DFT results

Calculations on the (021) surface of La$_2$Pd$_3$Si$_5$ in Ibam with r²SCAN yield a surface energy of 1.25 J/m².
Calculations on CaAl$_3$(NO$_2$)F$_{12}$ in Cmcm with r2SCAN+rVV10 yield a bulk modulus B of 65 GPa.
With r²SCAN, we obtain for the (0001) surface of MgSi$_2$C$_2$ in R$\bar{3}$m a surface energy of 1.63 J/m².
Calculations on B2AsP in I-42d with HSE06 yield a computed minimum vertical gap between the valence and conduction bands of 2.04 eV, a volumetric mass density of 4.23 g/cm3 and an energy above the convex hull of competing phases of 16 meV per atom.
Calculations on the (01$\bar{1}$2) surface of AgBiO$_2$ in R$\bar{3}$m with r2SCAN+rVV10 yield an IP of 4.43 eV.
Calculations on Ag$_2$ZnSiTe$_4$ in I$\bar{4}$2m (temperature: 300) with r2SCAN+rVV10 yield a lattice contribution to the c-axis thermal conductivity at 300 K from Boltzmann transport theory at the r2SCAN level of 0.92 W/m-K.
Calculations on the (331) surface of CoAl$_2$ in Fm$\bar{3}$m (non-spin-polarized) with GGA-PBEsol yield a surface energy of 1.74 J/m².
Calculations on SrAlSn in P6$_3$/mmc with r²SCAN yield a V/N of 28.8 Å3/atom.
With r²SCAN, we obtain for ZrN$_2$ in I4/mcm a volumetric mass density of 6.57 g/cm3, an energy above the convex hull of competing phases of 456 meV per atom, a cohesive energy per atom of 6.03 eV/atom and a N(E$_F$) of 0.13 per eV per atom.
With r²SCAN, we obtain for Zr4CN3 in P63/mmc a magnetization M of 0.00 μB/atom.
With G0W0 from r2SCAN, we obtain for yttrium monotelluride in P6$_3$/mmc a hot-electron lifetime at 2 eV (G0W0) of 3.0 fs, an electron IMFP at 2 eV (G0W0) of 1.3 nm and an electron IMFP at 5 eV (G0W0) of 0.5 nm.
With r²SCAN, we obtain for LiHf$_3$N$_4$ in I4/mmm an E$_{form}$ of -1.84 eV/atom.
Calculations on BaGeO(TeO$_3$)$_2$ in C2 with r2SCAN+rVV10 yield a V/N of 14.3 Å3/atom.
With r2SCAN+rVV10, we obtain for NiCuBe$_2$ in Fm$\bar{3}$m a modulus of rigidity of 86 GPa and a Young's modulus E of 221 GPa.
Calculations on Cu$_2$Be$_{13}$Te$_{14}$ in P222$_1$ with r2SCAN+rVV10 yield a magnetization M of 0.00 μB/atom.
With r²SCAN, we obtain for Fe$_3$Co$_2$Ir$_3$ in P4mm a modulus of rigidity of 109 GPa and a Young's modulus E of 282 GPa.